* Ag1 In3 P2 Te2 in P-4m2, substitutional silicon impurity at the phosphorus site, 1/8 substitution: r2SCAN meta-GGA calculated largest energy gap near the Fermi level 0.389 eV, calculated energy separation between the highest filled and lowest empty states 0.000 eV
* Ag1 Ga8 Mg2 in P4/mmm, neutral gallium-on-magnesium antisite, supercell size: 33 atoms, reference: pure elements: r2SCAN+SOC (remark: doubtful: it includes the strain energy of another functional's geometry) formation enthalpy 0.8 eV